- tetragonal SrMo$_{2}$O$_{4}$ (P4$_{2}$/mmc, No. 131): r²SCAN crystal density 4.99 g/cm3, formation energy with respect to competing phases 197 meV per atom, cohesive energy E$_{c}$ 5.67 eV per atom